Calculated properties

Calculations on MnPt$_{6}$Sn (space group P4/mmm) with r2SCAN meta-GGA yield a K$_{0}$ of 221 GPa.

With r2SCAN meta-GGA, we obtain for BiC$_{2}$GeZr$_{4}$ (space group P-6m2) a K$_{0}$ of 136 GPa.

With r2SCAN meta-GGA, we obtain for AgGaLa (space group P-6m2) a K$_{0}$ of 65 GPa.

Calculations on CuAg2Al6 (space group Immm) with r2SCAN meta-GGA yield a K$_{0}$ of 97 GPa.

With r2SCAN meta-GGA, we obtain for Ag$_{4}$Al$_{6}$Ba (space group P-6m2) a K$_{0}$ of 78 GPa.

With r2SCAN meta-GGA, we obtain for Ir$_{4}$Sn$_{6}$Sr (space group I-42m) a K$_{0}$ of 128 GPa.

With r2SCAN meta-GGA, we obtain for Ca6N3IBr2 (space group P-3m1) a K$_{0}$ of 59 GPa.

With r2SCAN meta-GGA, we obtain for Ga$_{2}$NiPr (space group Cmmm) a K$_{0}$ of 96 GPa.

With r2SCAN+U, we obtain for Cr$_{2}$O$_{9}$P$_{2}$Zn (space group Pnma) a K$_{0}$ of 97 GPa.

Calculations on F$_{6}$PtTl (space group R-3) with r2SCAN meta-GGA yield a K$_{0}$ of 19 GPa.

Calculations on Ir$_{5}$Ru$_{4}$Zn (space group P4/mmm) with r2SCAN meta-GGA yield a K$_{0}$ of 314 GPa.

With r2SCAN meta-GGA, we obtain for Ca$_{2}$Ru$_{2}$SiSn (space group P4mm) a K$_{0}$ of 64 GPa.

Calculations on Ca$_{4}$Ir$_{8}$P$_{7}$ (space group P2$_{1}$/m) with r2SCAN meta-GGA yield a K$_{0}$ of 174 GPa.

With r2SCAN meta-GGA, we obtain for NiRhScSi$_{3}$ (space group I4/mmm) a K$_{0}$ of 160 GPa.

Calculations on Mn(H$_{2}$PO$_{4}$)$_{2}$·4H$_{2}$O (space group P-1) with r2SCAN+U+rVV10 yield a K$_{0}$ of 34 GPa.

With r2SCAN meta-GGA, we obtain for FeNTa$_{3}$ (space group Cmcm) a K$_{0}$ of 253 GPa.

With r2SCAN meta-GGA, we obtain for ordered MnAs$_{0.75}$P$_{0.25}$ (space group Pmm2) a K$_{0}$ of 71 GPa.

Calculations on C6H6N2O4 (space group Pc) with r2SCAN+rVV10 yield a K$_{0}$ of 19 GPa.

With r2SCAN+rVV10, we obtain for AsGeP (space group P2$_{1}$) a K$_{0}$ of 34 GPa.

With r2SCAN meta-GGA, we obtain for CrB-type NiPr a K$_{0}$ of 62 GPa.

Calculations on Gd(SO4)F (space group Pnma) with r2SCAN meta-GGA yield a K$_{0}$ of 103 GPa.

With r2SCAN+rVV10, we obtain for C$_{18}$H$_{28}$Cl$_{4}$N$_{4}$O$_{10}$S$_{2}$Zn (space group P-1) a K$_{0}$ of 15 GPa.

Calculations on FO$_{11}$V$_{6}$ (space group C2) with r2SCAN+U yield a K$_{0}$ of 223 GPa.

Calculations on CmBr$_{2}$F (space group R3m) with r2SCAN+rVV10 yield a K$_{0}$ of 32 GPa.

Calculations on Pd$_{3}$PtSr$_{4}$ (space group Pmm2) with r2SCAN meta-GGA yield a K$_{0}$ of 46 GPa.

With r2SCAN meta-GGA, we obtain for AlInScZr (space group P4mm) a K$_{0}$ of 88 GPa.

Calculations on Al$_{4}$Ca$_{2}$CuPd$_{3}$ (space group P-4m2) with r2SCAN meta-GGA yield a K$_{0}$ of 91 GPa.

Calculations on NaY(SeO3)2 (space group Pna21) with r2SCAN meta-GGA yield a K$_{0}$ of 40 GPa.

With r2SCAN meta-GGA, we obtain for C$_{2}$CrIn$_{2}$V$_{3}$ (space group P3m1) a K$_{0}$ of 143 GPa.

Calculations on AgCr$_{3}$O$_{8}$ (space group C2/m) with r2SCAN+U yield a K$_{0}$ of 53 GPa.

Calculations on Mg$_{2}$PtSr (space group Cmcm) with r2SCAN meta-GGA yield a K$_{0}$ of 44 GPa.

With r2SCAN meta-GGA, we obtain for La2Rh2O7 (space group Fd-3m) a K$_{0}$ of 189 GPa.